First-principles data

* LaHCl₂ (space group R3m, No. 160): PET-MAD-S 1.6+D3(BJ) (machine-learned potential) elastic tensor component C44 7.44 GPa, Hill-averaged Poisson ratio 0.221
* RuRhPt₂ intermetallic (space group P4/mmm, No. 123): PET-OMAD-S (machine-learned potential) elastic tensor component C44 178.3 GPa, Hill-averaged Poisson ratio 0.284, isotropic aggregate VP 5.285 km/s, transverse wave speed cT in a polycrystalline solid 2.903 km/s, Debye temperature from elastic constants 398.4 K
* Ca₃Cd₂ intermetallic (space group P-3m1, No. 164): PET-MAD-S 1.6 (machine-learned potential) elastic tensor component C44 17.83 GPa, Hill-averaged Poisson ratio 0.251, isotropic aggregate VP 3.751 km/s, transverse wave speed cT in a polycrystalline solid 2.162 km/s, Debye temperature from elastic constants 223.5 K
* Hg₆BeS₂Se₅ (space group R3m, No. 160): MACE-MPA-0+D3(BJ) (machine-learned potential) elastic tensor component C44 9.93 GPa, Hill-averaged Poisson ratio 0.397, isotropic aggregate VP 3.009 km/s, transverse wave speed cT in a polycrystalline solid 1.244 km/s, Debye temperature from elastic constants 140.4 K
* B₄P₂AsSb (space group P-4m2, No. 115): PET-OMat-S (machine-learned potential) elastic tensor component C44 132.1 GPa, Hill-averaged Poisson ratio 0.159, empirically predicted hardness HV 17.29 GPa, isotropic aggregate VP 7.887 km/s, transverse wave speed cT in a polycrystalline solid 5.021 km/s, Debye temperature from elastic constants 685.2 K
* Co2IrAl3 (space group P4/mmm): MACE-MPA-0 (machine-learned potential) elastic tensor component C44 131.0 GPa, Hill-averaged Poisson ratio 0.268, isotropic aggregate VP 6.441 km/s, transverse wave speed cT in a polycrystalline solid 3.627 km/s, Debye temperature from elastic constants 520.1 K
* copper hafnium phosphide CuHf₂P₃ (space group P-4m2, No. 115): PET-OMat-S (machine-learned potential) elastic tensor component C44 8.94 GPa, Hill-averaged Poisson ratio 0.386, isotropic aggregate VP 4.363 km/s, transverse wave speed cT in a polycrystalline solid 1.879 km/s, Debye temperature from elastic constants 247.7 K
* TiAuAg₂ intermetallic (space group I4/mmm, No. 139): PET-OMat-S (machine-learned potential) elastic tensor component C44 65.31 GPa, Hill-averaged Poisson ratio 0.355, isotropic aggregate VP 3.927 km/s, transverse wave speed cT in a polycrystalline solid 1.862 km/s, Debye temperature from elastic constants 241.5 K